Computed values

## BiSbTe3, sheet, +1% biaxial strain in its plane
HSE06@PBE results
remark: doubtful
electron affinity (EA): 4.28 eV

## Sb2Te3, sheet, -0.8% uniaxial strain along a shortest lattice vector
DFT-PBE results
electron affinity (EA): 4.31 eV

## HfSnS4, isolated sheet
DFT-HSE06 results
electron affinity (EA): 6.05 eV

## AsP, isolated sheet, ε_biax = -1.5% in plane
HSE06@PBE results
electron affinity (EA): 3.74 eV

## Ge2S3Se, sheet, on the lattice of Sn2S3Se
HSEsol results
remark: doubtful
electron affinity (EA): 5.81 eV

## Mo2SeS3, sheet
HSE06@PBE results
electron affinity (EA): 3.75 eV

## SbI3, isolated sheet
DFT-PBE results
electron affinity (EA): 4.03 eV

## ordered Sn0.5Ge0.5Se2, isolated sheet
DFT-PBE results
electron affinity (EA): 5.55 eV

## GeBiInS4, sheet
HSEsol results
remark: doubtful
electron affinity (EA): 5.70 eV

## ordered WSe1.5Te0.5, isolated sheet
DFT-PBEsol results
remark: doubtful
electron affinity (EA): 3.84 eV

## Zn2PI, isolated sheet
HSE06@PBE results
remark: doubtful
electron affinity (EA): 2.85 eV

## ordered PbS0.5Se0.5, isolated sheet, uniaxially strained in-plane by +1%, normal to a shortest lattice vector
DFT (LDA) results
remark: doubtful
electron affinity (EA): 3.37 eV

## ordered GaSe0.5S0.5, isolated sheet
DFT-PBEsol results
remark: doubtful
electron affinity (EA): 3.94 eV

## As2O3, isolated sheet
HSE06@PBE results
electron affinity (EA): 1.46 eV

## GaSe, isolated sheet, +0.5% uniaxial strain along the shortest lattice vector
DFT-r2SCAN results
electron affinity (EA): 3.62 eV

## Sn3PbS2Se2, isolated sheet, ε_biax = +4.5% in plane
DFT-HSE06 results
remark: doubtful
electron affinity (EA): 3.03 eV